two-atom system of uncharged Os and Ir in free space, pair energy minus the sum of the isolated-atom energies, lowest state found / scalar-relativistic MP2 (remark: not checked against measurements) / interaction energy (0.45 Å apart): 7681.6 eV / interaction energy (0.5 Å apart): 5381.4 eV / interaction energy (1 Å apart): 300.5 eV